BiSb$_{3}$S$_{6}$ (No. 11) by r2SCAN+rVV10 => volume 25.6 A^3/atom
Cu$_{3}$Mg (No. 115) by DFT-r2SCAN => volume 13.5 A^3/atom
double perovskite SnMgLa$_{2}$O$_{6}$ by r2SCAN+U => volume 13.0 A^3/atom
Ga$_{4}$Si$_{3}$P$_{3}$N$_{13}$ (No. 218) by DFT-PBEsol => volume 11.3 A^3/atom
CsBaTaO4 (P4/nmm) by r2SCAN+rVV10 => volume 17.0 A^3/atom
RhZn$_{8}$Ge$_{6}$AsO$_{24}$ (No. 2), no spin by r2SCANh => volume 9.3 A^3/atom
In$_{4}$AsP$_{3}$ (No. 215) by r2SCAN+rVV10 => volume 26.1 A^3/atom
CrNb$_{31}$Ge$_{15}$B (No. 8) by DFT-r2SCAN => volume 16.8 A^3/atom
Ti2NbAu2B4 (P-3) by DFT-r2SCAN => volume 11.8 A^3/atom
RhNi$_{2}$Y$_{3}$Sb$_{3}$ (No. 44) by DFT-r2SCAN => volume 21.9 A^3/atom
MoTaKSe$_{4}$ (No. 25) by r2SCAN+rVV10 => volume 24.3 A^3/atom
Be$_{3}$Hf$_{2}$Ca (No. 166) by DFT-r2SCAN => volume 18.6 A^3/atom